r2SCAN molecular dynamics run on GaN in P63mc, recoiling Ga atom, wurtzite structure, bonded to 4 N, 192-atom cell at 0 K, kicked along [0.78 0.11 -0.89 -1], 52° from pointing at a bonded neighbour, on a line that passes 1.1 Å from the Ga atom 4.4 Å ahead (remark: not checked against measurements; from the kinematics of one head-on collision with a free atom) finished: minimum incident Xe ion energy to transfer the threshold displacement energy (any surviving defect) = 31.3 eV, minimum electron kinetic energy to reach the recoil threshold for any residual lattice damage = 577 keV